DFT results

## Nb$_{9}$Te$_{16}$Se$_{2}$ (space group Cm), middle dopant–dopant configuration
HSE results
remark: doubtful: it includes the strain energy of another functional's geometry
energy change ΔE on forming the pair from isolated defects: 0.257 eV

## La$_{4}$Zr$_{3}$ScBi$_{2}$Sb$_{2}$ (space group C2)
PET-OMat-S (machine-learned potential) results
remark: doubtful: the cell and its end members may not have kept one structure
formation energy referenced to the I4mm phases of La$_{2}$Sc$_{2}$BiSb and La$_{2}$Zr$_{2}$BiSb: 10.64 meV atom⁻¹

## Ga$_{2}$Al$_{3}$BAs$_{6}$ (space group Pm), neutral Ga vacancy defect (site 1 of 2), 24-atom simulation cell
LDA results
calculated E$_{gap}$ (HOMO-LUMO): 0.000 eV

## Ti$_{2}$RuSi$_{2}$, (100) surface slab, slab thickness of about 9 Å, surface indexed in the ordered cell
GGA-PBEsol results
unit-cell parameter a: 3.779 Å
cell length b: 6.148 Å
average nearest-neighbor distance: 2.458 Å
thickness excluding van der Waals radii: 8.124 Å